Simulation summary

Crystal & System & Method & Shortest Ti–O bond length [Å] & Longest Ti–O bond length [Å] & Bond length between adsorbate Ti and surface O [Å] & Vertical position with respect to the top non-H surface atom prior to adsorption [Å] \\
\hline
bare MgO(100) & Ti atom (bonded to 4 O, and to O of the surface) of intact adsorbed Ti(OiPr)4, coverage 0.57 per nm² & r2SCAN+rVV10 & 1.91 & 1.92 & 1.83 & 2.1 \\